Within AM05, SnSiO4 (P21) is found to have a direction-averaged hole mass m_h (harmonic mean) of 4.526 m_e.